According to r2SCAN+rVV10, a C atom (bonded to 3 H and Si; one of 3 alike) of intact adsorbed SiMe3Cl on adsorbate-free Cu(100) (coverage = 0.99/nm2) has a shortest C-H bond distance of 1.09 Å, a C-H bond length (max) of 1.10 Å, a C–Si bond length of 1.85 Å and a height along the surface normal, measured from the adsorbate-free slab's topmost heavy atom of 3.5 Å. At the r2SCAN+rVV10 level, a C atom (in C2H6NSb; bonded to 3 H and N; one of 2 alike) of the adsorbed product of the step O-H* + O-Sb(NMe2)2* → (O)2Sb(NMe2)* + HNMe2 (earlier: Sb(NMe2)3 binds at O-H and loses NMe2 as HNMe2) on OH-terminated amorphous SiO$_2$ (4.1 OH nm⁻²) (coverage = 0.69/nm2) (remark: one small patch, and a learned potential made the glass; the surface is metastable, as it has a lower form; the product may have lower forms) shows a shortest C-H bond distance of 1.09 Å, a C-H bond length (max) of 1.10 Å, a C–N bond length of 1.45 Å and a height along the surface normal, measured from the adsorbate-free slab's topmost heavy atom of 2.3 Å. At the r2SCAN+rVV10 level, a C atom (bonded to 3 H and N; C-N 1.48 Å; one of 2 alike) of intact adsorbed Hf(NEtMe)4 on OH-terminated amorphous InGaZnO$_4$ (6.9 OH nm⁻²) (coverage = 0.43/nm2) (remark: one small patch, and a learned potential made the glass; the surface is metastable, as it has a lower form; at best metastable, as a reacted form is lower) shows a shortest C-H bond distance of 1.09 Å, a C-H bond length (max) of 1.10 Å and a height along the surface normal, measured from the adsorbate-free slab's topmost heavy atom of 1.5 Å. At the r2SCAN+rVV10 level, a C atom (bonded to 3 H and C) of intact adsorbed EtSH on adsorbate-free Pd(111) (coverage = 0.95/nm2) shows a shortest C-H bond distance of 1.09 Å, a C-H bond length (max) of 1.10 Å, a d(C–C) of 1.51 Å and a height along the surface normal, measured from the adsorbate-free slab's topmost heavy atom of 3.4 Å. At the r2SCAN+rVV10 level, a C atom (in C12H30HfN3; bonded to 2 H, N and C; one of 6 alike) of reacted Hf(NEt2)4 (split into C12H30HfN3 (on O) and C4H10N (on Mo)) on Mo(110) slab with a p(2×1) array of O adatoms in threefold-coordinated hollows (½ monolayer) (coverage = 0.55/nm2) (remark: other products may be lower) shows a shortest C-H bond distance of 1.09 Å, a C-H bond length (max) of 1.10 Å, a C–N bond length of 1.46 Å, a d(C–C) of 1.53 Å and a height along the surface normal, measured from the adsorbate-free slab's topmost heavy atom of 3.3 Å. According to r2SCAN+rVV10, a C atom (in C14H17Ru; bonded to 2 H and 2 C; one of 2 alike) of reacted Ru(EtCp)2 (split into C14H17Ru (on Ta) and H (on Ta)) on adsorbate-free Ta(110) (coverage = 0.81/nm2) (remark: other products may be lower) has a shortest C-H bond distance of 1.09 Å, a C-H bond length (max) of 1.10 Å, a min. C-C bond distance of 1.51 Å, a longest C–C bond of 1.52 Å and a height along the surface normal, measured from the adsorbate-free slab's topmost heavy atom of 4.2 Å. At the r2SCAN+rVV10 level, a C atom (in C6H18N3Sn; bonded to 3 H and N; one of 6 alike) of the adsorbed product of the step O-H* + Sn(NMe2)4 → O-Sn(NMe2)3* + HNMe2 on Ge(100)(2×1) with 0.5 ML OH and 0.5 ML H paired on each dimer, with OH confined to one side of the row (coverage = 0.78/nm2) (remark: the product may have lower forms) shows a shortest C-H bond distance of 1.09 Å, a C-H bond length (max) of 1.10 Å, a C–N bond length of 1.45 Å and a height along the surface normal, measured from the adsorbate-free slab's topmost heavy atom of 1.9 Å. According to r2SCAN+rVV10, a C atom (bonded to 3 H and Ga, and to Zr of the surface) of intact adsorbed GaMe3 on bare ($\bar{1}$11) surface of monoclinic ZrO$_2$ (coverage = 0.75/nm2) has a shortest C-H bond distance of 1.09 Å, a C-H bond length (max) of 1.10 Å, a C–Ga bond length of 2.01 Å, a C–Zr(surf) bond length of 2.90 Å and a height along the surface normal, measured from the adsorbate-free slab's topmost heavy atom of 1.5 Å. At the r2SCAN+rVV10 level, a C atom (in C6H18N3Ti; bonded to 3 H and N; C-N 1.48 Å) of the adsorbed product of the step Ti(NMe2)4 → Ti(NMe2)3* + NMe2* on bare Si(100), with buckled dimers (p(2×2)) (coverage 0.85 per nm²) (remark: the product may have lower forms) shows a shortest C-H bond distance of 1.09 Å, a C-H bond length (max) of 1.10 Å and a height along the surface normal, measured from the adsorbate-free slab's topmost heavy atom of 1.1 Å. According to r2SCAN+rVV10, a C atom (in C4H12NSi; bonded to 3 H and Si) of reacted SiMe2(NMe2)2 (split into C4H12NSi (on Ta) and C2H6N (on Ta)) on bare θ-TaN(0001), ending in Ta (coverage = 1.12/nm2) (remark: the surface is metastable, as it has a lower form; other products may be lower) has a shortest C-H bond distance of 1.09 Å, a C-H bond length (max) of 1.10 Å, a C–Si bond length of 1.91 Å and a height along the surface normal, measured from the adsorbate-free slab's topmost heavy atom of 4.0 Å.